We ran r²SCAN+rVV10 on the TaC/Al0.67Sc0.33N/TaC stack in short circuit ((0001)-oriented wurtzite film, Ta-terminated (111) electrodes) (idealized single-domain stack with sharp interfaces, film of 8 cation planes with minority cations ordered in zigzag chains, its in-plane lattice imposed on TaC (NaCl prototype)) (remark: not checked against measurements; carriers spilled into the film in r2SCAN+rVV10, so barriers and fields reflect a pinned band edge, not the interface) and found that its Ez in the film (+z along the out-of-plane polarization) is -7.2 MV/cm.
We ran r²SCAN-D4//ωB97X-D3(BJ) on the gas-phase dissociation GeEt2 → GeEt + C2H5 (remark: not checked against measurements) and found that its bond dissociation energy at 0 K is 2.33 eV.